DFT results

a-SiO2 (4.1 OH/nm²), etch step (*O)Si(OH)3 + HCOOH(g) → *OH + Si(OCHO)(OH)3(g) (HCOOH breaking the last Si-O back bond; once the site has reacted with 2 H2O), Si site with initial Si-O bond lengths of 1.61, 1.61, 1.63 and 1.65 Å, cleavage of the 1.63 Å bond, 1.45 nm² surface cell / r2SCAN+rVV10 (remark: one patch of a glass that a learned potential made; one site of one small amorphous model; the surface is metastable, as it has a lower form) / Si-O distance at the transition state (a bond that the reaction forms) 1.87 Å / O-H distance at the transition state (a bond that the reaction forms) 1.24 Å / oxygen–hydrogen separation in the transition state for the bond that breaks 1.16 Å / silicon–oxygen separation in the transition state for the bond that breaks 1.80 Å
slab of Si0.5Ge0.5(100) with OH and H bonded to the Si and Ge atoms of each dimer, respectively, on alternating sides of the row, etch step (*Ge)(*GeH)(*Si)Si(OH) + H2O(g) + H2O(g) → (*Ge)(*GeH)Si(OH)2 + *SiH + H2O(g) (H2O breaking the Si-Si back bond, with a second H2O as the proton's relay), Si site, nearest neighbors before the step: O 1.66 Å, Si 2.36 Å, Ge 2.40 Å, Ge 2.47 Å, bond broken: 2.36 Å, cell area: 1.22 nm² / r2SCAN+rVV10 (remark: one random arrangement of the alloy) / Si-O distance at the transition state (a bond that the reaction forms) 1.71 Å / O-H distance at the transition state (a bond that the reaction forms) 1.01 Å / Si-H distance at the transition state (a bond that the reaction forms) 1.89 Å / O-H distance at the transition state (a bond that the reaction breaks, shorter of two) 1.14 Å / O-H distance at the transition state (a bond that the reaction breaks, longer of two) 1.59 Å / TS bond distance of the Si–Si bond cleaved in the reaction 3.38 Å
Si(100)-(2×1), with one H on each dimer atom, etch step (*O)2(*SiH)SiH + H2O2(g) → (*O)2SiH(OH) + *SiH(OH) (H2O2 breaking the Si-Si dimer bond; O inserted in two of its back bonds), 1.18 nm² cell / r2SCAN+rVV10 (remark: its electronic state is in doubt) / Si-O distance at the transition state (a bond that the reaction forms, shorter of two) 1.91 Å / Si-O distance at the transition state (a bond that the reaction forms, longer of two) 3.26 Å / O-O distance at the transition state, a bond that the reaction breaks 1.81 Å / Si-Si distance at the transition state, a bond that the reaction breaks 2.42 Å / ν_imag of the transition state (lower bound) 420 cm-1
a-HfO2 (6.7 OH/nm²), reaction C4H12NSi* + H2O → C4H13NOSi + H* at a full inhibitor layer of bis(dimethylamino)dimethylsilane (bound by SiMe2(NMe2)2 + H* → SiC4H12N* + C2H7N; 1.7 per nm²), supercell area of 1.19 nm² / r2SCAN+rVV10 (remark: one patch of a glass that a learned potential made; the saddle covers only part of the step) / d_TS(Si–O) of the bond formed in the reaction 2.25 Å / d_TS(H–O) of the bond formed in the reaction 0.97 Å / O–H separation at the saddle point for the bond that breaks 2.51 Å / Si–O separation at the saddle point for the bond that breaks 1.74 Å / lower bound on ν_imag of the transition state 121 cm-1
a-Al2O3 (7.2 OH/nm²), reaction SiCl4 → SiCl3* + Cl*, supercell area of 1.11 nm² / r2SCAN+rVV10 (remark: one patch of a glass that a learned potential made; other bonds change too; the slab has a lower form) / d_TS(Si–O) of the bond formed in the reaction 1.68 Å / d_TS(Cl–Al) of the bond formed in the reaction 2.98 Å / Si–Cl separation at the saddle point for the bond that breaks 2.73 Å / lower bound on ν_imag of the transition state 97 cm-1
β-Si3N4(0001) with 6.0 NH2 and 6.0 NH per nm², etch step (*N)2(*NH)SiF + H2O(g) → (*N)2SiF(OH)···*NH2 (H2O adding across the Si-N back bond (to *NH); biaxially strained by -4%), 1.38 nm² cell / r2SCAN+rVV10 / Si-O distance at the transition state (a bond that the reaction forms) 1.91 Å / N-H distance at the transition state (a bond that the reaction forms) 1.33 Å / oxygen–hydrogen separation in the transition state for the bond that breaks 1.14 Å / transition-state imaginary frequency ν‡ (lower limit) 948 cm-1